First-principles data

Calculations on the ordered Ba0.5Sr0.5Te (11-20) surface (No. 166) (thickness t = 9.6 Å) with r2SCAN yield a surface energy of 0.58 J/m2.